Simulation summary

HSE06 on r²SCAN geometries run on Ti_i in amorphous LaAlO3, charge +2, Fermi level at mid-gap, mean over cells' lowest sites (remark: not checked against measurements; a learned potential made the glass) finished: E_sol (ref. free Ti atom) = -6.33 eV
r²SCAN on r²SCAN+rVV10 geometries run on AlN(10-10) with coadsorbed OH and H, one on each first-layer Al and N atom, respectively, Cl atom (bonded to B; accepting an H bond from O; one of 3 alike) of intact adsorbed BCl3, coverage 1.08 per nm² (remark: the surface is metastable, as it has a lower form; a bond of the surface opens) finished: Cl Bader charge (ground state) = -0.73 e, final-state Bader charge of Cl, including the core-hole charge = 0.02 e, core-hole-induced increase in the adsorbate's Bader electron count (overestimates CT) = 0.13, spread of the Cl 2p3/2 initial-state shifts across like atoms (highest minus lowest) = 0.25 eV
rev-vdW-DF2 run on the reaction SiH3Cl* → SiH3* + Cl* on Ru/Si-terminated CsCl-type RuSi(110) precovered with 7.2 Cl per nm², 0.97 nm² cell (remark: this method missed its lab check on clean surfaces' barriers; the layer rearranges into a higher form than its reference, and a lower one may exist; the saddle has no imaginary mode on a rigid slab; the surface itself rearranges) finished: E_a from the adsorbed reactant = 0.96 eV
DD-RSH-CAM run on zinc-blende AlP [F-43m], Ca on Al's site finished: shortest Ca–P separation, defect charge +1 = 2.77 angstrom, off-center displacement of Ca (charge state +1) = 0.92 angstrom, shortest Ca–P separation, defect charge 0 = 2.65 angstrom, off-center displacement of Ca (charge state 0) = 0.51 angstrom, shortest Ca–P separation, defect charge -1 = 2.61 angstrom, off-center displacement of Ca (charge state -1) = 0.10 angstrom
HSE06 ΔSCF on r²SCAN+rVV10 geometries run on hydroxylated β-Ga2O3(010) surface with 5.8 terminal and 5.8 bridging OH groups per nm², surface O atom (bonded to H and Ga, and to Ti of the adsorbate; accepting an H bond from O, donating an H bond to O; 0.6 Å below the adsorbate-free surface's top heavy atom) beside the adsorbed product of the step O-H* + Ti(NMe2)4 → O-Ti(NMe2)3* + HNMe2, coverage 0.73 per nm² (remark: its lab check passed, but had no case like this; the product may have lower forms) finished: O 1s binding energy (referenced to the vacuum level of the adsorbate-free surface, calibrated to one measured line) = 536.42 eV, O 1s binding energy shift relative to the substrate peak = 0.66 eV
ωB97M-V//ωB97X-D3(BJ) run on gas-phase exchange Pt(CH3)2(cod) + SiH2I2 = Pt(CH3)(cod)I + SiH2ICH3, cod: 1,5-cyclooctadiene finished: Eckart-barrier tunneling enhancement factor at the highest saddle point at 100 °C = 1, Eckart-barrier tunneling enhancement factor at the highest saddle point at 200 °C = 1, Eckart-barrier tunneling enhancement factor at the highest saddle point at 300 °C = 1, Eckart-barrier tunneling enhancement factor at the highest saddle point at 400 °C = 1
transition-state theory with Eckart tunneling on ωB97M-V//ωB97X-D3(BJ) run on gas-phase protolysis Hf(N(CH3)2)4 + (CH3)2NNH2 → Hf(CH3N(CH3)NH)(N(CH3)2)3 + HN(CH3)2 (remark: this method missed its lab check on rates; overstated, as the saddle lies below the reactants) finished: log₁₀ of the second-order rate constant (cm³ molecule⁻¹ s⁻¹) in the infinite-pressure limit at 100 °C = -13.9, log₁₀ of the second-order rate constant (cm³ molecule⁻¹ s⁻¹) in the infinite-pressure limit at 200 °C = -14.4, log₁₀ of the second-order rate constant (cm³ molecule⁻¹ s⁻¹) in the infinite-pressure limit at 300 °C = -14.7, log₁₀ of the second-order rate constant (cm³ molecule⁻¹ s⁻¹) in the infinite-pressure limit at 400 °C = -14.9
r²SCAN with HSE06 band edges run on antiferroelectric lead zirconium oxide, Ag_{Zr} center finished: ZPL energy for electron capture by the -2 charge state = 2.54 eV, Franck–Condon shift for electron capture at charge -2 = 1.15 eV, average phonon energy ⟨ħω⟩ for electron trapping at a defect of charge -2 = 51 meV, classical activation energy for non-radiative electron capture by a centre of charge -2 = 0.42 eV, PL FWHM (300 K, electron capture, initial charge -2) = 0.66 eV
LC-ωPBE-D3(BJ)/SMD//B3LYP-D4 run on aqueous reaction Si(OH)3-NHSiH3 + F⁻ (Si–N cleavage, SiN_x cluster model), 6 further explicit waters, etchant at 1 mol/L, associative path (remark: this method missed its lab check; ωB97M-V's Si-N barriers are far below those from measured etch rates) finished: Δ‡G at 25 °C (greatest increase from the reactants or any preceding local minimum) = 47.9 kJ/mol, log10 of the pseudo-first-order Eyring rate constant per bond in s⁻¹ at 25 °C and 1 mol/L etchant = 4.4
r2SCAN run on C-type scandium(III) oxide, N_{O} center, charge -1, C1 symmetry, local vibrational mode: the only one (remark: may lie within the host's longitudinal optical band) finished: kinetic energy distribution (KED) fraction for the N atom in the defect = 0.59, fraction of the mode's kinetic energy on a Sc atom 2.04 Å from the defect's N atom = 0.03, vibration angle of the defect's N atom from a ⟨111⟩ direction = 23 °
LAK on r²SCAN geometries run on amorphous multicomponent oxide with In, Ga and Zn cations in a mole ratio of 1:1:2, O atom (bonded to 2 In, 1 Ga and 1 Zn at 1.90 to 2.25 Å), defect-free, quenched sample 7 (remark: such values missed their lab check; a learned potential made the glass) finished: C_Q(¹⁷O) = -2.01 MHz
rev-vdW-DF2 run on bare θ-TaN(0001), ending in Ta, ordered monolayer of the carboxylic acid C19H38O2 (R-COOH → RCOO* + ½ H2, R = octadecyl), 4.48 molecules per nm², 1 per cell (remark: a carboxylate has bent over, and binds through its carbon too) finished: number of gauche defects in the chains = 0 per cell, average number of bonds to the surface = 9 per molecule, average O–Ta bond length (molecule–surface) = 2.29 angstrom, average C–Ta bond length (molecule–surface) = 2.49 angstrom
ωB97X-D3(BJ) run on the gas-phase abstraction Rh(MeCp)(chd) + Br → Rh(cyclo[C(CH2)CHCHCHCH])(chd) + HBr, chd: 1,3-cyclohexadiene finished: Hirshfeld stockholder charge on the first product's rhodium atom = 0.33 e, newly formed Br–H bond distance in product 2 = 1.42 angstrom, Mayer bond order between the newly bonded Br and H atoms in the second product = 0.99, Hirshfeld charge of the bromine atom in the second product = -0.10 e
HSE06 ΔSCF on r²SCAN+rVV10 geometries run on pristine anatase TiO2(101), O atom (in C3H7O; bonded to C, and to Ti of the surface) of the adsorbed product of the step Ti(OiPr)4 → Ti(OiPr)3* + OiPr*, coverage 0.86 per nm² (remark: not checked against measurements; the product may have lower forms) finished: core-level O 1s binding-energy shift relative to O bonded to C and Ti in gaseous Ti(OiPr)4 = 0.02 eV
B2GP-PLYP-D3(BJ)//ωB97X-D3(BJ) run on gas-phase dissociative ionization e⁻ + YCp2H → YCp2 + H⁺ + 2 e⁻ (remark: not checked against measurements) finished: E_th (thermochemical, 0 K) = 16.71 eV
DD-r²SCAN run on HfZrO4 (hafnium zirconate) [Pc], nearest-neighbor Al_{Hf}–Ti_{Hf} pair, an ordered alloy, in its lowest form at each charge (remark: the pair may not be bound; the supercell may bias an open shell's anisotropy; not checked against measurements) finished: slope of defect formation energy vs. (001) biaxial tensile strain, charge state -3, Fermi level at VBM = -57 meV/%, linear coefficient of E_f(ε) for uniaxial stress in the [100] direction, ε > 0 in tension, charge state -3, ε_F at the VBM = 13 meV/%